Formula; Symmetry; Method; Remark; Result
C9H4ClErN2O8; P-1; r2SCAN+rVV10; -; "avg. Bader vol. (Er) 12.3 Å³; avg. Bader vol. (C) 8.2 Å³; avg. Bader vol. (O) 15.0 Å³; avg. Bader vol. (N) 15.1 Å³; avg. Bader vol. (H) 5.6 Å³; avg. Bader vol. (Cl) 5.2 Å³"
antifluorite dipotassium hexachloroplatinate; Fm-3m; DFT-HSE06; -; calculated band gap Eg 3.1 eV
Au5 Ba2 Si2; P4/mmm; DFT-r2SCAN; -; "occupation n_5p per Ba atom 6.0; Ba 5p-band center vs. EF (occupied states) -14.30 eV; occupation n_5d per Au atom 9.7; Au 5d-band center vs. EF (occupied states) -4.93 eV; occupation n_3p per Si atom 3.5; Si 3p-band center vs. EF (occupied states) -3.62 eV"
Eu1 Fr1 S4 Si1; P212121; r2SCAN+rVV10; -; "absolute difference between majority- and minority-spin VBM energies 0.18 eV; opposite-spin CBM relative to the overall CBM 3.66 eV"
Cs1 Mn1 N3 O6; R3; r2SCAN+U; -; "effective mass of holes in the a–b plane 9.2 m_0; effective hole mass along the crystallographic c axis 5.1 m_0"
C11H13BrN2O2S2; P-1; r2SCAN + SOC; -; "VB spin splitting 0.00 meV; spin-splitting parameter α of the valence band 0.00 eV Å; spin splitting of the conduction band 0.00 meV; SOC-induced spin-splitting parameter α (conduction band) 0.00 eV Å"
Cr1 Sb1 Se1; P21/c; DFT-r2SCAN; -; "occupation n_3d per Cr atom 4.8; normalized first moment of the occupied Cr 3d projected density of states about the VBM -2.34 eV; occupation n_5s per Sb atom 1.7; normalized first moment of the occupied Sb 5s projected density of states about the VBM -9.27 eV; occupation n_5p per Sb atom 3.3; normalized first moment of the occupied Sb 5p projected density of states about the VBM -2.84 eV"
Pb2HoAl3O8; Pn-3m; DFT-r2SCAN; -; "single-crystal elastic constant C11 156 GPa; single-crystal elastic constant C12 86.5 GPa; single-crystal elastic constant C44 69.8 GPa"
C15 LaRh2; Fd-3m; DFT-r2SCAN; metallic, and in good metals electrons carry most of the heat; "electronic thermal conductivity from the Wiedemann–Franz law at 300 K 26 W/(m K); K/μ 3.23; longitudinal sound velocity vL 4.49 km s⁻¹; transverse elastic wave velocity vt 2.10 km s⁻¹; average sound velocity 2.37 km s⁻¹; Debye temperature (ΘD) 266 K; amorphous limit of the lattice thermal conductivity 0.69 W/(m K)"
F1 K1 S1 Zn1; P63mc; DFT-r2SCAN; -; "minimum Zn–F interatomic distance 1.96 angstrom; minimum Zn–S interatomic distance 2.35 angstrom; minimum K–F interatomic distance 2.52 angstrom"
Sc1 Zn3; Pnma; DFT-r2SCAN; -; "σ_abs/V for a small spherical nanoparticle in water at λ = 400–700 nm 17 μm²/μm³; σ_abs/V for a small spherical nanoparticle in water at λ = 700–1350 nm 4.7 μm²/μm³"
Al2 In5 Zr4; P2/m; DFT-r2SCAN; -; calculated band gap Eg 0.0 eV